Computed values

rev-vdW-DF2 gives CH2OH adsorbed at Ru(0001) with 1.9 nm⁻² of pre-adsorbed chd (1.59 nm² cell, chd: 1,3-cyclohexadiene) a net charge of the adsorbed species by Bader analysis of -0.33 e, a work function shift upon adsorption of -0.12 eV and a wavenumber of the stiffest harmonic adsorbate mode of 3409 cm-1.

r²SCAN+rVV10 gives a free-standing (100) film of 6 cation layers cut from polar orthorhombic (Pca21) Hf0.5Zr0.5O2 (polar axis c, Hf and Zr in alternate planes, with 2 NH3 taken up on each face per 26 Å² cell) (remark: not checked against measurements) a bulk-referenced out-of-plane strain between cation planes 2 and 3 (labeled from the face with positive bound polarization charge) of 0.9 %, a bulk-referenced out-of-plane strain between cation planes 3 and 4 (labeled from the face with positive bound polarization charge) of 0.5 %, a bulk-referenced out-of-plane strain between cation planes 4 and 5 (labeled from the face with positive bound polarization charge) of 1.0 % and a bulk-referenced out-of-plane strain between cation planes 5 and 6 (labeled from the face with positive bound polarization charge) of 3.3 %.